Calculated properties

Formula	Space group	Method	Bulk modulus B0 [GPa]
Cu3Hg2In3Te8	P-4, tetragonal	r2SCAN+rVV10	50